Computed values

Crystal & Symmetry & Method & Remark & Result \\
\hline
Hf₂ZrNiPd₃As₄ & Pm & r2SCAN + spin-orbit coupling & The undoped crystal's own electrons and holes change the coefficient by 10 μV/K or more up to 10²⁰ per cm³ at 300 K, up to 10²¹ at 600 K and up to 10²¹ at 900 K, and the second set's often at heavier doping and lower temperature too. Those values, of which some even have their sign reversed, hang on the overlap, and on giving electrons and holes the same relaxation time. r2SCAN can close a real gap. HSE06 gives these bands no gap & intrinsic charge-carrier density (ni, 300 K) 2.1e+20 cm⁻³; intrinsic charge-carrier density (ni, 600 K) 2.9e+20 cm⁻³; intrinsic charge-carrier density (ni, 900 K) 4.1e+20 cm⁻³ \\
tetragonal cesium lead bromide & - & HSE06 + spin-orbit coupling & - & intrinsic charge-carrier density (ni, 900 K) 2.5e+15 cm⁻³ \\
barium indate & P4/mmm & r2SCAN + spin-orbit coupling & The undoped crystal's own electrons and holes change the coefficient by 10 μV/K or more up to 10¹⁸ per cm³ at 600 K and up to 10¹⁹ at 900 K, and the second set's often at heavier doping and lower temperature too. Those values, of which some even have their sign reversed, hang on the gap, and on giving electrons and holes the same relaxation time. r2SCAN usually makes a gap too narrow. HSE06 gives these bands a gap of 1.45 eV & intrinsic charge-carrier density (ni, 600 K) 4.2e+16 cm⁻³; intrinsic charge-carrier density (ni, 900 K) 8.5e+17 cm⁻³ \\
potassium tetrachloroaurate & P2₁/c & r2SCAN + spin-orbit coupling & The undoped crystal's own electrons and holes change the coefficient by 10 μV/K or more up to 10¹⁸ per cm³ at 900 K, and the second set's often at heavier doping and lower temperature too. Those values hang on the gap, and on giving electrons and holes the same relaxation time. r2SCAN usually makes a gap too narrow. HSE06 gives these bands a gap of 2.59 eV; The holes are so heavy that they may hop rather than move in bands, which the calculation assumes & intrinsic charge-carrier density (ni, 900 K) 2.9e+16 cm⁻³ \\
PrCuPb & P6₃/mmc & HSE06 hybrid DFT & - & intrinsic charge-carrier density (ni, 300 K) 7.5e+20 cm⁻³; intrinsic charge-carrier density (ni, 600 K) 7.9e+20 cm⁻³; intrinsic charge-carrier density (ni, 900 K) 8.7e+20 cm⁻³ \\
NbOI2 & C2 & r2SCAN + spin-orbit coupling & The undoped crystal's own electrons and holes change the coefficient by 10 μV/K or more up to 10¹⁹ per cm³ at 900 K, and the second set's often at heavier doping and lower temperature too. Those values, of which some even have their sign reversed, hang on the gap, and on giving electrons and holes the same relaxation time. r2SCAN usually makes a gap too narrow. HSE06 gives these bands a gap of 1.61 eV & intrinsic charge-carrier density (ni, 600 K) 1.8e+16 cm⁻³; intrinsic charge-carrier density (ni, 900 K) 9.2e+17 cm⁻³ \\
CuAsS2 & Pnma & r2SCAN + spin-orbit coupling & The undoped crystal's own electrons and holes change the coefficient by 10 μV/K or more up to 10¹⁹ per cm³ at 600 K and up to 10²⁰ at 900 K, and the second set's often at heavier doping and lower temperature too. Those values, of which some even have their sign reversed, hang on the gap, and on giving electrons and holes the same relaxation time. r2SCAN usually makes a gap too narrow. HSE06 gives these bands a gap of 1.15 eV & intrinsic charge-carrier density (ni, 300 K) 6.6e+15 cm⁻³; intrinsic charge-carrier density (ni, 600 K) 2e+18 cm⁻³; intrinsic charge-carrier density (ni, 900 K) 1.8e+19 cm⁻³ \\
copper indium sulfide & Pna2₁ & HSE06 + spin-orbit coupling & - & intrinsic charge-carrier density (ni, 900 K) 2.1e+16 cm⁻³ \\
AgRhS2 & P21/m & r2SCAN + spin-orbit coupling & The undoped crystal's own electrons and holes change the coefficient by 10 μV/K or more up to 10¹⁸ per cm³ at 600 K and up to 10¹⁹ at 900 K, and the second set's often at heavier doping and lower temperature too. Those values, of which some even have their sign reversed, hang on the gap, and on giving electrons and holes the same relaxation time. r2SCAN usually makes a gap too narrow. HSE06 gives these bands a gap of 1.62 eV & intrinsic charge-carrier density (ni, 600 K) 5.1e+16 cm⁻³; intrinsic charge-carrier density (ni, 900 K) 1.7e+18 cm⁻³ \\
Bi₃SbTe₆ & P2₁/m & HSE06 + spin-orbit coupling & - & intrinsic charge-carrier density (ni, 300 K) 3.1e+15 cm⁻³; intrinsic charge-carrier density (ni, 600 K) 1.2e+18 cm⁻³; intrinsic charge-carrier density (ni, 900 K) 1.1e+19 cm⁻³ \\
Sb₄Te₃Se₃ & Cm & r2SCAN + spin-orbit coupling & The undoped crystal's own electrons and holes change the coefficient by 10 μV/K or more up to 10¹⁸ per cm³ at 300 K, up to 10¹⁹ at 600 K and up to 10²⁰ at 900 K, and the second set's often at heavier doping and lower temperature too. Those values hang on the gap, and on giving electrons and holes the same relaxation time. r2SCAN usually makes a gap too narrow. HSE06 gives these bands a gap of 0.06 eV & intrinsic charge-carrier density (ni, 300 K) 6.1e+17 cm⁻³; intrinsic charge-carrier density (ni, 600 K) 3.6e+18 cm⁻³; intrinsic charge-carrier density (ni, 900 K) 1.3e+19 cm⁻³ \\
CaGaSn & P63/mmc & HSE06 + spin-orbit coupling & - & intrinsic charge-carrier density (ni, 300 K) 3.5e+20 cm⁻³; intrinsic charge-carrier density (ni, 600 K) 3.7e+20 cm⁻³; intrinsic charge-carrier density (ni, 900 K) 4e+20 cm⁻³ \\
Bi₂Sb₂Te₃Se₃ & R3m & HSE06 + spin-orbit coupling & - & intrinsic charge-carrier density (ni, 300 K) 6.6e+17 cm⁻³; intrinsic charge-carrier density (ni, 600 K) 6.4e+18 cm⁻³; intrinsic charge-carrier density (ni, 900 K) 2.1e+19 cm⁻³ \\
spinel mercury indium sulfide & - & HSE06 + spin-orbit coupling & - & intrinsic charge-carrier density (ni, 900 K) 1.1e+16 cm⁻³ \\
MgPt₃O₆ & Cmmm & r2SCAN + spin-orbit coupling & The undoped crystal's own electrons and holes change the coefficient by 10 μV/K or more up to 10¹⁹ per cm³ at 600 K and up to 10²⁰ at 900 K, and the second set's often at heavier doping and lower temperature too. Those values hang on the gap, and on giving electrons and holes the same relaxation time. r2SCAN usually makes a gap too narrow. HSE06 gives these bands a gap of 1.21 eV & intrinsic charge-carrier density (ni, 300 K) 2.2e+16 cm⁻³; intrinsic charge-carrier density (ni, 600 K) 6.5e+18 cm⁻³; intrinsic charge-carrier density (ni, 900 K) 4.9e+19 cm⁻³ \\
AgRhGeS4 & Imma & HSE06 + spin-orbit coupling & - & intrinsic charge-carrier density (ni, 900 K) 1.1e+16 cm⁻³ \\
Cu₂GaAlSe₄ & I4̄ & r2SCAN + spin-orbit coupling & The undoped crystal's own electrons and holes change the coefficient by 10 μV/K or more up to 10¹⁸ per cm³ at 900 K, and the second set's often at heavier doping and lower temperature too. Those values hang on the gap, and on giving electrons and holes the same relaxation time. r2SCAN usually makes a gap too narrow. HSE06 gives these bands a gap of 1.73 eV & intrinsic charge-carrier density (ni, 600 K) 1.7e+15 cm⁻³; intrinsic charge-carrier density (ni, 900 K) 8.9e+16 cm⁻³ \\
Ru₂SeS₃ & P2₁ & r2SCAN + spin-orbit coupling & The undoped crystal's own electrons and holes change the coefficient by 10 μV/K or more up to 10¹⁸ per cm³ at 600 K and up to 10²⁰ at 900 K, and the second set's often at heavier doping and lower temperature too. Those values, of which some even have their sign reversed, hang on the gap, and on giving electrons and holes the same relaxation time. r2SCAN usually makes a gap too narrow. HSE06 gives these bands a gap of 1.45 eV & intrinsic charge-carrier density (ni, 600 K) 1.9e+17 cm⁻³; intrinsic charge-carrier density (ni, 900 K) 3.6e+18 cm⁻³ \\
Sn₂Sb₂Te₅ & P3̄m1 & r2SCAN + spin-orbit coupling & The undoped crystal's own electrons and holes change the coefficient by 10 μV/K or more up to 10¹⁸ per cm³ at 300 K, up to 10¹⁹ at 600 K and up to 10²⁰ at 900 K, and the second set's often at heavier doping and lower temperature too. Those values hang on the gap, and on giving electrons and holes the same relaxation time. r2SCAN usually makes a gap too narrow. HSE06 gives these bands a gap of 0.15 eV & intrinsic charge-carrier density (ni, 300 K) 5.8e+17 cm⁻³; intrinsic charge-carrier density (ni, 600 K) 8.4e+18 cm⁻³; intrinsic charge-carrier density (ni, 900 K) 3.1e+19 cm⁻³ \\
Al₆Ge₅ & R3̄c & HSE06 + spin-orbit coupling & - & intrinsic charge-carrier density (ni, 600 K) 4.1e+16 cm⁻³; intrinsic charge-carrier density (ni, 900 K) 1.1e+18 cm⁻³ \\
ThSiSe & I4/mmm & HSE06 + spin-orbit coupling & - & intrinsic charge-carrier density (ni, 300 K) 2e+20 cm⁻³; intrinsic charge-carrier density (ni, 600 K) 2.6e+20 cm⁻³; intrinsic charge-carrier density (ni, 900 K) 3.5e+20 cm⁻³ \\
BaAgScSe₂S & Cmcm & r2SCAN + spin-orbit coupling & - & intrinsic charge-carrier density (ni, 600 K) 3.1e+14 cm⁻³; intrinsic charge-carrier density (ni, 900 K) 4.1e+16 cm⁻³ \\
Na₂PtS₂ & Cmc2₁ & r2SCAN + spin-orbit coupling & The undoped crystal's own electrons and holes change the coefficient by 10 μV/K or more up to 10¹⁸ per cm³ at 900 K, and the second set's often at heavier doping and lower temperature too. Those values hang on the gap, and on giving electrons and holes the same relaxation time. r2SCAN usually makes a gap too narrow. HSE06 gives these bands a gap of 2.26 eV & intrinsic charge-carrier density (ni, 900 K) 9.3e+16 cm⁻³ \\
MgSb₄Te₇ & P3̄m1 & HSE06 + spin-orbit coupling & - & intrinsic charge-carrier density (ni, 300 K) 1.2e+17 cm⁻³; intrinsic charge-carrier density (ni, 600 K) 1.7e+18 cm⁻³; intrinsic charge-carrier density (ni, 900 K) 7.1e+18 cm⁻³ \\
Ba₃SbBO₃ & P6₃/mmc & r2SCAN + spin-orbit coupling & - & intrinsic charge-carrier density (ni, 900 K) 4.5e+15 cm⁻³ \\
lanthanum trihydride & Fm3̄m & r2SCAN + spin-orbit coupling & The undoped crystal's own electrons and holes change the coefficient by 10 μV/K or more up to 10¹⁸ per cm³ at 300 K, up to 10¹⁹ at 600 K and up to 10²⁰ at 900 K, and the second set's often at heavier doping and lower temperature too. Those values hang on the gap, and on giving electrons and holes the same relaxation time. r2SCAN usually makes a gap too narrow. HSE06 gives these bands a gap of 0.21 eV & intrinsic charge-carrier density (ni, 300 K) 1.9e+18 cm⁻³; intrinsic charge-carrier density (ni, 600 K) 1.3e+19 cm⁻³; intrinsic charge-carrier density (ni, 900 K) 3.5e+19 cm⁻³ \\
Li₂CuAs & P6₃/mmc & r2SCAN + spin-orbit coupling & The undoped crystal's own electrons and holes change the coefficient by 10 μV/K or more up to 10²¹ per cm³ at 300 K, up to 10²¹ at 600 K and up to 10²¹ at 900 K, and the second set's often at heavier doping and lower temperature too. Those values hang on the overlap, and on giving electrons and holes the same relaxation time. r2SCAN can close a real gap. HSE06 gives these bands no gap & intrinsic charge-carrier density (ni, 300 K) 4.8e+20 cm⁻³; intrinsic charge-carrier density (ni, 600 K) 4.9e+20 cm⁻³; intrinsic charge-carrier density (ni, 900 K) 5.2e+20 cm⁻³ \\
silver thioarsenate & Pmn2₁ & r2SCAN + spin-orbit coupling & The undoped crystal's own electrons and holes change the coefficient by 10 μV/K or more up to 10¹⁹ per cm³ at 900 K, and the second set's often at heavier doping and lower temperature too. Those values hang on the gap, and on giving electrons and holes the same relaxation time. r2SCAN usually makes a gap too narrow. HSE06 gives these bands a gap of 1.56 eV & intrinsic charge-carrier density (ni, 600 K) 1.3e+16 cm⁻³; intrinsic charge-carrier density (ni, 900 K) 4.1e+17 cm⁻³ \\
sodium pentasulfide & Pnma & r2SCAN + spin-orbit coupling & - & intrinsic charge-carrier density (ni, 900 K) 2.5e+15 cm⁻³ \\
Sr₂AgBi & Fm3̄m & r2SCAN + spin-orbit coupling & The undoped crystal's own electrons and holes change the coefficient by 10 μV/K or more up to 10¹⁹ per cm³ at 300 K, up to 10²⁰ at 600 K and up to 10²⁰ at 900 K, and the second set's often at heavier doping and lower temperature too. Those values, of which some even have their sign reversed, hang on the gap, and on giving electrons and holes the same relaxation time. r2SCAN usually makes a gap too narrow. HSE06 gives these bands a gap of 0.04 eV & intrinsic charge-carrier density (ni, 300 K) 4.3e+18 cm⁻³; intrinsic charge-carrier density (ni, 600 K) 2.4e+19 cm⁻³; intrinsic charge-carrier density (ni, 900 K) 6.6e+19 cm⁻³ \\
pyrite-type MgTe2 & Pa-3 & HSE06 + spin-orbit coupling & - & intrinsic charge-carrier density (ni, 900 K) 4.6e+15 cm⁻³ \\
famatinite Cu₃SbS₄ & I4̄2m & r2SCAN + spin-orbit coupling & The undoped crystal's own electrons and holes change the coefficient by 10 μV/K or more up to 10²¹ per cm³ at 300 K, up to 10²¹ at 600 K and up to 10²¹ at 900 K, and the second set's often at heavier doping and lower temperature too. Those values hang on the overlap, and on giving electrons and holes the same relaxation time. r2SCAN can close a real gap. HSE06 gives these bands a gap of 0.43 eV & intrinsic charge-carrier density (ni, 300 K) 2.1e+20 cm⁻³; intrinsic charge-carrier density (ni, 600 K) 3e+20 cm⁻³; intrinsic charge-carrier density (ni, 900 K) 4.3e+20 cm⁻³ \\